- IrO2 (space group P42/mnm), Ga on Ir's site, rich limits set by the pure elements or spontaneous vacancies, ignoring other compounds: optB86b-vdW on r2SCAN geometries (remark: not checked against measurements) solution energy of Ga under Ir-rich conditions, relative to bulk Ga -2.62 eV, solution energy of Ga under O-rich conditions, relative to bulk Ga -5.46 eV